CuInS2 [P3m1] by DFT (r2SCAN) -> shear modulus G 19 GPa, E-modulus 53 GPa
BaPTe3 [P2_1/c, No. 14], temperature: 900, bands: hse06, carriers: holes, doping: 19 by strained cells' levels (r²SCAN, without spin-orbit coupling) -> hole deformation potential Ξ_h 0.7 eV
MoB [P21/m] by DFT (r2SCAN) -> crystal density 8.58 g cm⁻³, E_hull (compound itself excluded from the hull) 31 meV/atom, cohesion energy 6.39 eV per atom, Fermi-level density of states 0.51 per eV per atom; vs measured: MoB (phase not stated): density 8.77 g/cm³ (X-ray)
NiFeP6 [C2/m, No. 12] by DFT (r2SCAN) -> cell volume per atom 14 Å^3/atom
Li6BeO4 [Pmmn] by DFT (r2SCAN) -> magnetic moment 0.0 μB per atom
Be2AlVO6 [P-1] by DFT (r2SCAN) -> formation energy -2.8 eV per atom
gallium monoarsenide (GaAs) [Pnnm, No. 58] by r²SCAN+rVV10 -> crystal density 5.12 g cm⁻³, cohesion energy 3.39 eV per atom; vs measured: GaAs (F-43m): density 5.3 g/cm³ (298 K), cohesive energy 3.35 eV per atom (Born-Haber cycle)
Sn3Ag6Ge4Si3P12 [R3, No. 146] by Meep, on r²SCAN with the gap of HSE06 -> wire grid polarizer contrast ratio at 365 nm 66.0 dB, wire-grid transmittance T at λ = 365 nm 58 %
rock-salt LuS [Fm-3m] by G0W0@r²SCAN -> G0W0 quasiparticle lifetime of electrons 2 eV above the Fermi level 7.1 fs, electron IMFP at 2 eV (G0W0) 6.4 nm, electron IMFP at 5 eV (G0W0) 0.9 nm, inelastic lifetime τ of 2 eV holes in the G0W0 approximation 3.6 fs, inelastic scattering length of holes at 2 eV in the G0W0 approximation 2.7 nm
tetrafluorophosphorane (PHF4) [Cmcm, No. 63] by r²SCAN+rVV10 -> crystal density 2.41 g cm⁻³, E_hull (compound itself excluded from the hull) 36 meV/atom, cohesion energy 3.84 eV per atom
LiBa3CeMgCd4As7 [R3m] by DFT (r2SCAN) -> formation energy -1.0 eV per atom
Hf2ZrB4P [P-6m2] by DFT (r2SCAN) -> formation energy -1.1 eV per atom